DFT results

| compound | symmetry | case | method | remark | result |
|---|---|---|---|---|---|
| scandium indium aluminum nitride (ScIn2AlN4) | Cmmm, #65 | - | r2SCAN | - | mean electron effective mass 0.18 electron masses |
| S4Te2Zr3 | P3m1, #156 | - | HSE06+D3(BJ) | without LO-TO splitting | highest zone-center phonon frequency 348 cm⁻¹ |
| hafnium niobium nitride (HfNb2N) | P4/nmm, #129 | - | optB88-vdW | doubtful: it includes the strain energy of another functional's geometry | formation energy -0.93 eV per atom |
| PdP2S6 | Pmna | - | r2SCANh | - | volume 22.7 Å³ per atom |
| Cl3PZn3 | Pm, #6 | - | BEEF-vdW | - | volume 25.4 Å³ per atom |
| Ga4In2N3Sb3 | P3m1, #156 | - | PET-OMat-S (machine-learned potential) | without LO-TO splitting | highest zone-center phonon frequency 571 cm⁻¹ |
| As2GaIn3P2 | Amm2, #38 | +3.38% shear strain between [100] and [010] | PBEsol | - | energy relative to the unstrained cell 1.899 meV/atom; shear stress 0.705 GPa |
| intermetallic BaSrPt | I4mm, #107 | on the lattice of BaSrCu | PBEsol | doubtful | mean Fermi velocity 2.845 10⁵ m/s |
| potassium manganese hydride (K2MnH5) | P4/mmm, #123 | - | mBEEF | not the ground state | net magnetic moment 0.00 μB per atom |
| Ag2Rb2SeTe | P-6m2, #187 | - | r2SCAN | - | formation energy -0.78 eV per atom |
| intermetallic BaCuAl2 | R-3m, #166 | on the lattice of BaPtAl2 | PBEsol | - | resistivity from phonons at 300 K (in the basal plane) 28.53 μΩ cm; resistivity from phonons at 300 K (along c) 78.62 μΩ cm; electron-phonon coupling constant λ 0.716; electrons' mean free path at 300 K 4.884 nm |
| ordered AlP0.8Sb0.2 | I-4, #82 | - | LDA | doubtful: it includes the strain energy of another functional's geometry | formation energy -0.49 eV per atom |
| intermetallic Au2CuSn | R3m, #160 | -1% biaxial strain in the (10-10) plane | SevenNet-0 (machine-learned potential) | without LO-TO splitting | highest zone-center phonon frequency 172 cm⁻¹ |
| B2Ba3Hf3O12 | P-62m, #189 | - | SevenNet-0 (machine-learned potential) | - | lowest optical phonon at the zone centre (negative if imaginary) 47.75 cm⁻¹ |
| strontium silver sulfide (SrAg2S2) | P-3m1, #164 | - | PBEsol | - | bulk modulus 66 GPa |
| Al2AsGa2P3 | P3m1, #156 | - | HSE06 | - | lowest optical phonon at the zone centre (negative if imaginary) 59.50 cm⁻¹ |
| intermetallic LaPtZn2 | R3m, #160 | - | rSCAN | - | density of states within about 0.2 eV of the Fermi level 0.597 states/eV per atom; mean Fermi velocity 4.553 10⁵ m/s |
| intermetallic CrIr3 | Pm-3m, #221 | - | GW (G0W0 from PBEsol) | - | calculated band gap 0.00 eV |
| Sr2Ir2AlSi | P4mm | - | mBEEF | - | volume 23.7 Å³ per atom |
| intermetallic CoCu8 | I4/mmm, #139 | - | PET-OMat-S (machine-learned potential) | - | bulk modulus 147 GPa |
| intermetallic Ca3MgCuAg | I4/mmm, #139 | - | r2SCAN | - | density 3.341 g/cm³; mean distance to the nearest neighbour 3.182 Å; lattice constant a 5.095 Å; lattice constant c 24.19 Å; mean distance from Ag to its 8 nearest neighbours 3.129 Å; mean distance from Cu to its 8 nearest neighbours 3.130 Å |
| Y3Zn2 | Cmmm | - | r2SCAN+SOC | - | volume 25.7 Å³ per atom |
| Al4Ga2N5P | P3m1, #156 | +2.25% biaxial strain in the (11-20) plane | PET-OMat-S (machine-learned potential) | - | lowest optical phonon at the zone centre (negative if imaginary) 72.40 cm⁻¹ |
| intermetallic V4CrFe | P4/mmm, #123 | - | PET-OMAD-S (machine-learned potential) | - | volume 12.0 Å³ per atom |